DFT results

With rev-vdW-DF2, we obtain for the reaction Rh(CH2CHCH)(CO)2* → Rh(CO)2* + CH2CHCH* on Rh(100) a Rh-C distance in the transition state (breaking bond) of 2.65 Å, a magnitude of the transition state's imaginary frequency (rigid slab) of 85 cm-1, a net Bader charge on the adsorbate in the transition state of -0.57 e and a zero-point correction to the forward barrier of -0.02 eV.